free-standing (101)-oriented anatase TiO2 film (I41/amd, 6 cation layers thick), bare / one-shot HSE06 on r²SCAN+rVV10 orbitals and geometries (remark: not checked against measurements; these methods wrongly put other TiO2 phases below rutile) / energy relative to bulk rutile (P42/mnm) 28.4 meV per cation / bulk energy of the corresponding polymorph with respect to rutile (P42/mnm) -90.5 meV per cation